compound  system  theory  remark  result
α-cristobalite SiO2(101) with 4.9 single silanols per nm²  reaction O-Co(C5H5)* + H2S → O-Co(SH)* + CpH (co-reactant's ligand exchange; following O-H* + CoCp2 → O-Co(C5H5)* + CpH; the grafted Co is bonded to one O and one OH of the surface), 1.63 nm² cell  r2SCAN+rVV10  its electronic state is in doubt; the reference surface isn't in its lowest form  zero-point correction to the transition-state energy (relative to the separated reactants) 0.08 eV; zero-point correction to the adsorption energy before reaction 0.12 eV; zero-point correction to the reaction energy (from the separated reactants to the separated products) 0.09 eV
hydroxylated m-HfO₂(001) at a bridging OH coverage of 7.6 nm⁻²  reacted AlCl3 (split into AlCl2 (on Hf and O) and Cl (on Hf)), areal coverage of 0.95 per square nanometer  r2SCAN on r2SCAN+rVV10 geometries  other products may be lower  shift of the vacuum level by the adsorbate (relative to the adsorbate-free surface) 1.06 eV